compound; space group; method; spin-alignment-induced bandgap narrowing in HSE06 [eV]; E_g (HSE06, FM) [eV]
NaLa₂RuO₆; P2₁/c; HSE06 hybrid DFT; 0.27; 2.46